Computed values

hydroxylated α-Al2O3(0001), with 15.3 bridging OH per nm², reaction Ru(chd)(CO)3 → Ru(chd)(CO)2* + CO (neutral ligand's displacement; chd = 1,3-cyclohexadiene), 1.37 nm² cell / ωB97M-V//r²SCAN+rVV10 (remark: not checked against measurements; a higher saddle may lie on the way; a lower path may exist; the path ends above the lowest product, and the step's own rise may be far lower; the saddle may be that of another motion) / energetic span δE, max(Ej − Ei) with state j after state i, desorption included: 1.96 eV
the aqueous equilibrium [Y(C2H3O2)(H2O)6]²⁺ + C2H3O2⁻ ⇌ [Y(C2H3O2)2(H2O)5]⁺ + H2O, ligand, in any protonation state: acetate / PBE0-D3(BJ)/SMD//B3LYP-D4 with no outer waters (remark: the same calculation in ωB97M-V/SMD missed its lab check; the method's mean absolute error on like measurements is 10.0 log units) / log10 of the association constant at 25 °C: 7.1
dimerized Ge(100)-(2×1) with one terminal Ge-H bond per dimer atom, etch step (*Ge)2(*GeH)Ge• + CF4(g) → (*Ge)2(*GeH)GeF + CF3(g) (the dangling bond taking F from CF4), periodic slab with a lateral area of 1.28 nm² / HSE06-D3(BJ)//r²SCAN+rVV10 (remark: not checked against measurements) / E_ads of the reactant (negative if bound): -0.16 eV / E(separated products) − E(separated reactants): 0.77 eV / reaction energy before product desorption (relative to isolated reactants): 0.63 eV / desorption energy of the gas-phase product: 0.14 eV
clean tantalum (110) surface, ordered monolayer of the carboxylic acid C12H24O2 (R-COOH → RCOO* + ½ H2, R = undecyl), surface density 5.21 molecules per nm², 2 in each cell / rev-vdW-DF2 (remark: not checked against measurements; a carboxylate has bent over, and binds through its carbon too) / grafting energy per molecule from the vapour onto the ungrafted surface (favourable when negative): -3.99 eV / SAM formation energy per area vs the unfunctionalized surface and gas-phase precursor (favorable when negative): -20.8 eV/nm²
β-Si3N4 (P63/m, no. 176), Ga-for-Si substitution, neutral defect, S = 1/2, concentration 1 × 10²⁰ cm⁻³, directionally averaged / r²SCAN + T-matrix and Boltzmann transport (remark: this method missed its lab check; leaves out scattering by the defect's spin or reorientation; may not be converged in the phonon mesh; this method makes the pure crystal's conductivity far too high; a defect's relative effect may be much too large; sensitive to a small gap between the defect's levels) / loss of lattice thermal conductivity (LTC) at 300 K: 60 %
parallel bilayer of Sb2Te3 midway between AbCaB CaBcA and AbCaB AbCaB stacking, stacking listed bottom to top, anions in uppercase / rev-vdW-DF2 (remark: not checked against measurements; sensitive to the choice of valence shells) / energy relative to AbCaB CaBcA stacking: 61.05 meV per unit cell / perpendicular distance between facing atomic planes of neighbouring layers: 3.075 Å
H2 adsorbed on Al-terminated Al3Ti(110) precovered with 6.4 I per nm², 1.4 nm² cell / RPBE//rev-vdW-DF2 (remark: the same calculation in rev-vdW-DF2 missed its lab check on clean surfaces; the layer has a lower arrangement that the search missed) / chemisorption or physisorption energy (negative if bound): 0.01 eV / change in adsorption energy relative to the clean surface (positive = weaker binding): 0.00 eV
Al_Ga + F near the interface of amorphous HfO2 on amorphous InGaZnO4, 2.9 Å from interface 1 on the amorphous InGaZnO4 side / DFT-HSE06 (remark: one site in one model; not checked against measurements) / F binding energy at fixed charge state q = +1 (free-atom reference, positive = bound): 2.80 eV / F binding energy at fixed charge state q = 0 (free-atom reference, positive = bound): 2.03 eV / binding energy of F relative to a free F atom (positive if bound), Fermi level at the VBM of amorphous InGaZnO4: 1.63 eV / F binding energy with EF at midgap of a-InGaZnO4 (free-atom reference, positive = bound): 2.47 eV
amorphous phase of In-Ga-Zn-O with 3:1:1 cation stoichiometry, Zn atom (with a share of the trapped electrons; neighbours O at 1.96, 1.97 and 2.18 Å; nearest metal Zn at 2.51 Å; 1.55 Å from the defect) at an O vacancy with one H 2.1 Å away (charge -1; as H on metal; the missing O was bonded to 1 In and 3 Zn; the metals nearest to the vacant site are Zn at 1.6 Å, Zn at 1.9 Å, In at 2.0 Å, Zn at 2.7 Å and Zn at 3.3 Å) / DFT-r2SCAN (remark: such values missed their lab check; a learned potential made the glass; it may ionize in a larger cell; metals trap two of the electrons, and in HSE06 such forms are almost never as stable as charge +1) / electric quadrupole interaction constant C_Q(⁶⁷Zn): 19.5 MHz / EFG asymmetry parameter η: 0.18
amorphous In-Zn mixed oxide with a molar In-to-Zn ratio of 2:1, O atom (of a hydroxyl; neighbours Zn at 1.96 Å (which has 4 O), In at 2.18 Å (6 O); H at 0.979 Å; 0.98 Å from the defect) at interstitial H (charge +1; as a hydroxyl; nearest metals Zn at 2.4 Å, Zn at 2.5 Å, In at 2.6 Å, Zn at 2.6 Å and Zn at 3.0 Å) / HSE06 on r²SCAN geometries (remark: such values missed their lab check; a learned potential made the glass) / ¹⁷O quadrupolar coupling constant C_Q: -5.68 MHz / EFG asymmetry parameter η: 0.68
Rh in place of one Nb atom 0.7 Å below the Si-terminated NbSi2(10-12) surface / BEEF-vdW on rescaled rev-vdW-DF2 geometries (remark: the same calculation in rev-vdW-DF2 missed its lab check on pure metals) / substitutional formation energy E_form (Rh supplied by solid rhodium, Nb removed to solid niobium): -0.36 eV / segregation energy E_seg with respect to the same type of site at a depth of 4.1 Å (negative if this site is favoured): -1.22 eV
O substituting for N at the Σ13 (510)[001] symmetric tilt grain boundary in rock-salt TiN, lowest-energy site, one solute atom per 0.91 nm² / DFT-r2SCAN / shortest O-Ti distance from the solute: 2.12 Å / shortest O-N distance from the solute: 2.92 Å / Bader charge of solute O: -1.43 e / volume of the Voronoi polyhedron around the O solute: 15.0 Å³
GaP, P antisite on the Ga site, charge -1, spin 1/2, about C3v symmetry, nucleus: Ga with 4 P at 2.32 to 2.38 Å, 4.66 Å from the atom with the most spin, mean of 3 alike / PBEsol on HSE06 geometries (remark: the isotropic part lacks core polarization) / isotropic hf interaction constant a of ⁶⁹Ga: -4.72 MHz / ⁶⁹Ga anisotropic hyperfine parameter b (A∥ = a + 2b): 0.33 MHz
aqueous cleavage of the Si-Ge bond of SiH-Ge at a corner of a ten-atom cage cut from silicon and capped with H, as on a (111) face, with Si elsewhere (a cluster model of SiGe) by HF2⁻, 3 additional explicit water molecules, 1 M etchant, associative mechanism / r²SCAN-D4/SMD//B3LYP-D4 (remark: this method missed its lab check) / G_rel of the reactant complex (RC) at 25 °C, with the infinitely separated reactants set to zero: 25.4 kJ mol⁻¹ / ΔG_TS1 relative to the sum of the isolated reactants (Si–F bond making, T = 25 °C): 60.8 kJ mol⁻¹ / ΔG for forming the first intermediate, an adduct, from the separate reactants at 25 °C: 53.5 kJ mol⁻¹ / free energy of intermediate 2, with the bond cleaved and a new group on the centre, relative to the isolated reactants at 25 °C: 74.3 kJ mol⁻¹ / Gibbs energy ΔG of transition state 3 (hydrogen transfer step) with respect to infinitely separated reactants at 25 °C: 72.6 kJ mol⁻¹ / Gibbs free energy change from the separated reactants to the product complex at 25 °C: -11.8 kJ mol⁻¹
4H-SiC(0001) surface with one OH bonded to each topmost Si atom, Zr atom (bonded to 4 N, and to O of the surface) of intact adsorbed Zr(NMe2)4, surface coverage 1.02 nm⁻² / r²SCAN ΔSCF on r²SCAN+rVV10 geometries (remark: its lab check passed, but had no case like this; an idealized termination; its calibration, in a metal, may not carry over; at best metastable, as a reacted form is lower; less sure for a transition metal in a compound) / EB(Zr 3d5/2) (adsorbate-free surface E_vac = 0, calibrated to one experimental line): 185.34 eV
HfZrO4 (Pc, no. 7), F-for-O substitution neighboring a Ti-for-Hf substitution, ordered phase of the alloy, minimum-energy defect configuration at each q / DD-r²SCAN (remark: not checked against measurements) / (0/−1) defect level above the top of the valence band: 5.15 eV / pressure coefficient of ε(0/-1) − EV: 25 meV/GPa / pressure dependence of the (0/-1) level depth below EC, d(EC − ET)/dP: -12 meV/GPa
bare Si0.5Ge0.5(100) slab with surface dimers buckled in a p(2 × 2) pattern, O atom (bonded to 2 Si of the surface) of reacted RuO4 (split into ORu (on Ge and Si), 2 × O (on Ge and Si) and O (on Si)), surface coverage 0.82 nm⁻² / r²SCAN on r²SCAN+rVV10 geometries (remark: one random arrangement of the alloy; other products may be lower) / net Bader charge of the oxygen atom in the ground state: -1.64 e / final-state Bader charge of O, including the core-hole charge: -0.99 e / number of electrons gained by the adsorbate on core-hole formation from Bader analysis, which overestimates the charge transfer: 0.27
ZrSiO4 (I41/amd), Se on O's site / G0W0@r²SCAN + r²SCAN relaxation energies (remark: the host's gap may be too narrow; not converged with the cell's size; not checked against measurements) / (+3/+1) defect level above the top of the valence band: 2.43 eV / (+1/0) defect level above the top of the valence band: 2.37 eV
the reaction SiH3CH3* → CH3* + SiH3* on Si-terminated CoSi2(111) precovered with 9.9 Cl per nm², 1.12 nm² cell / harmonic transition-state theory on RPBE//rev-vdW-DF2 (remark: the surface itself rearranges; the layer has a lower arrangement that the search missed; may include a further rebuilding of the surface; no saddle, and the path may rise further; the reactant is unbound in this method, so this means little) / log₁₀ of the forward rate constant kf (s⁻¹) at 200 °C: -21.0 / log₁₀ of the forward rate constant kf (s⁻¹) at 300 °C: -14.7 / log₁₀ of the forward rate constant kf (s⁻¹) at 400 °C: -10.3
amorphous InGaZnO4 slab bearing 6.9 OH per square nanometer of surface, band of the O-H stretch of hydrogen-bonded OH bonded to Ga and In (one mode per cell) at the reacting site before the step O-H* + AlMe3 → O-AlMe2* + CH4, lateral cell size 1.2 nm² / DFT-PBEsol (remark: one small patch, and a learned potential made the glass) / average bond length for the stretching mode: 1.003 Å
product complex for the gas-phase protonolysis reaction ZrF3I + HI → ZrF2I2 + HF, 2S+1 = 1 / PBE0-D3(BJ)//ωB97X-D3(BJ) (remark: not checked against measurements) / ΔH(298 K) relative to separated reactants: 1.4 kJ mol⁻¹
Cl on an O dangling-bond site (one Si backbond) near the interface of a-SiO2 on a MoS2 monolayer, 0.5 Å from interface 1 on the amorphous SiO2 side / HSE06+D3(BJ) (remark: one site in one model; shallow levels aren't counted) / charge state stable throughout the bandgap of single-layer MoS2: 0.00 e
wurtzite AlN with Ca on 16.7% of the cation sites and Ge on 16.7% of the cation sites, stress-free, one quasi-random Al32Ca8Ge8N48 cell / HSE06 on r²SCAN+rVV10 geometries (remark: this method missed its lab check) / calculated E_gap (counting any defect levels): 2.93 eV
monoclinic HfO2 (P21/c), Ti on Hf's site next to Zr on Hf's site, charge -1, spin 1/2, about C1 symmetry, nucleus: O with 2 Hf at 2.00 to 2.09 Å and 1 Ti at 2.05 Å, 2.05 Å from the atom with the most spin / DFT-HSE06 / isotropic hyperfine parameter a for ¹⁷O: 4.38 MHz / ¹⁷O dipolar hyperfine coupling T (A∥ = a_iso + 2T): -2.15 MHz / CQ(¹⁷O): 0.94 MHz / EFG asymmetry parameter η: 0.74 / Voronoi atomic spin population ρ: 0.017 electrons / l = 0 projected spin population in the atom's PAW sphere: -0.001 electrons
sinoite (Si2N2O), B-for-Si substitution neighboring a N antisite on the O site, charge 0, spin 1, about C1 symmetry, nucleus: B with 4 N at 1.55 to 1.59 Å, part of the defect, 1.59 Å from the atom with the most spin / r²SCAN on HSE06 geometries (remark: in a test radical the isotropic part was over 25% off the all-electron value) / isotropic hyperfine parameter a for ¹¹B: -18.3 MHz / A_dip(¹¹B) (A∥ = A_iso + 2A_dip): 2.02 MHz
bare Ru(0001) surface, C atom (in C6H7; bonded to H and 2 C, and to Ru of the surface; one of 4 alike) of reacted Pt(MeCp)Me3 (split into C2H6Pt (on Ru), C6H7 (on Ru) and CH3 (on Ru)), surface coverage 0.99 nm⁻² / r²SCAN ΔSCF on r²SCAN+rVV10 geometries (remark: not checked against measurements; other products may be lower) / core-level C 1s binding-energy shift (relative to C bonded to H, 2 C and Pt in gaseous Pt(MeCp)Me3, a mean over 4 such atoms, after adding the adsorbate-free surface's work function): -1.05 eV / initial-state part of the C 1s shift (relative to C bonded to H, 2 C and Pt in gaseous Pt(MeCp)Me3, a mean over 4 such atoms, after adding the adsorbate-free surface's work function): 1.32 eV / final-state (screening) part of the C 1s shift (relative to C bonded to H, 2 C and Pt in gaseous Pt(MeCp)Me3, a mean over 4 such atoms, after adding the adsorbate-free surface's work function): -2.37 eV
ZnTe, P-for-Te substitution neighboring the Te vacancy, charge state +1, Cs symmetry / PBEsol at r²SCAN's lattice / average P–Zn bond length (4 bonds of the defect P, 64-site supercell, single k-point): 2.317 Å
monoclinic Ga2O3, Li-for-Ga substitution neighboring a Si-for-Ga substitution, charge +1, spin 1, on the Ga site with 4 O at a mean 1.84 Å and the Ga site with 4 O at a mean 1.84 Å, about C1 symmetry, nucleus: Ga with 6 O at 1.91 to 2.09 Å, 2.0 Å from the atom with the most spin / DFT-HSE06 (remark: the sign means little, as η is near 1) / CQ(⁶⁹Ga): -18.6 MHz / EFG asymmetry parameter η: 0.94
Si vacancy near the interface of a HfO2/SiO2 bilayer on Si0.75Ge0.25(001) strained to match Si, 3.1 Å inside Si0.75Ge0.25 from interface 1, the top Si0.75Ge0.25 (001) surface capped by SiO2 / TASK (remark: one site in one model; shallow levels aren't counted; the defect moves or rebonds away from this site) / equilibrium charge state with EF = E_VBM of Si0.75Ge0.25: 0.00 e / lowest-energy charge state with the Fermi level at the Si0.75Ge0.25 CBM: -2 e
amorphous phase of In-Ga-Zn-O with 2:1:1 cation stoichiometry, O atom (bonded to 1 In and 2 Zn; 2.63 Å from the defect) at an O vacancy (charge 0; the missing O was bonded to 3 In and 1 Zn; nearest metals Zn at 1.5 Å, In at 2.1 Å, In at 2.1 Å, In at 2.6 Å and In at 3.5 Å) / HSE06 on r²SCAN geometries (remark: such values missed their lab check; a learned potential made the glass; it may ionize in a larger cell) / ¹⁷O quadrupolar coupling constant C_Q: 3.56 MHz
Ti2CN (I41/amd, no. 141), O at a vacancy trap on the C sublattice, O–Ti coordination 6, one N shifted from its own site onto the C sublattice, vacancy formation included, O supplied by H2O giving off H2, removed C referenced to the element / r²SCAN+rVV10 on rescaled r²SCAN geometries (remark: not checked against measurements) / solution energy without ZPE correction: -1.28 eV / solution energy including r2SCAN zero-point energy: -1.51 eV
α-quartz SiO2(10-10) surface with 7.6 vicinal Si-OH groups per nm², etch step (*O)3Si(OH) + HF(g) + HF(g) → (*O)2SiF(OH) + *OH + HF(g) (HF breaking the Si-O back bond, with a second HF as the proton's relay), periodic slab with a lateral area of 1.31 nm² / HSE06-D3(BJ)//r²SCAN+rVV10 with a ωB97M-V cluster correction (remark: r2SCAN+rVV10 missed its lab check on barriers) / E(TS) − E(adsorbed reactants): 1.97 eV / transition-state energy relative to the separated reactants: 0.87 eV / reverse activation energy from an intermediate: 0.37 eV